## Mn2P3O10 (space group P-1)
r2SCAN+U results
logarithmic derivative of the magnetic moment with respect to volume: 0.03
K: 35.6 GPa

## Rb3N2F9 (space group P321)
r2SCAN+rVV10 results
ratio of bulk to shear moduli (K/G): 2.83
compressional wave velocity: 2.11 km s⁻¹
S-wave velocity V_S: 1.03 km s⁻¹
average sound speed v_avg: 1.16 km s⁻¹
Debye temperature θ_D: 126 K
minimum lattice contribution to the thermal conductivity: 0.31 W/mK

## KCeZnTe3 (space group Cmcm)
r2SCAN+rVV10 shifted to the HSE06 gap results
n (E ∥ a, λ = 589 nm): 2.61
n (E ∥ b, λ = 589 nm): 2.46
n_c(589 nm): 2.61

## ordered Rb0.5Li0.5FeBr4 (space group C2/m)
r2SCAN+U+rVV10 results
density of states effective mass for electrons: 15 m₀
effective density of states in the conduction band at 300 K: 1.5e+21 cm⁻³
E(next same-spin CB) − E(lowest CB): 0.00 eV
effective mass of a hole (m*_h): 3.1 m₀
DOS effective mass m*_DOS (holes): 4.5 m₀
hole effective density of states (Nv) at 300 K: 2.4e+20 cm⁻³

## BiMgMn2O6 (space group R3)
HSE06 results
computed energy gap for one spin direction: 3.73 eV

## Ba5In2 (space group Ibam)
r2SCAN results
C44: 11.9 GPa
C55: 10.5 GPa
C66: 10.0 GPa

## MgPd5Pt2 (space group Pbam)
r2SCAN results
main component V_zz of the EFG tensor at Mg: 0.26 ×10²¹ V/m²
EFG asymmetry parameter η at the Mg site: 0.05
abs(C_Q) for Mg: 1.24 MHz
highest zero-field quadrupole resonance frequency of the Mg nuclei: 0.372 MHz

## KEuCu2Te4 (space group P4mm)
r2SCAN+rVV10 results
spin polarization of the current: -41 %

## LiYS2 (space group R-3m)
r2SCAN results
elastic shear modulus: 31.0 GPa
Young's modulus: 77.3 GPa
Poisson's ratio (μ): 0.25
D_calc: 3.25 g/cc
K: 49.7 GPa
A^U: 0.88

## PbGe4O9 (space group P321)
r2SCAN with spin–orbit coupling results
valence-band spin-splitting energy: 12 meV
spin-splitting energy ΔE (CB): 0.00 meV
spin-splitting parameter α of the conduction band: 0.05 eV Å

## LiGe3SbTe5 (space group R3m)
r2SCAN+rVV10 shifted to the HSE06 gap results
refractive index for 589 nm light polarised normal to the c axis: 5.57
n_c(589 nm): 7.63

## BaMgAu2Ga (space group I-4m2)
r2SCAN results
avg. Bader charge (Ba): 1.31 e
avg. Bader charge (Mg): 1.50 e
avg. Bader charge (Au): -1.47 e
avg. Bader charge (Ga): 0.13 e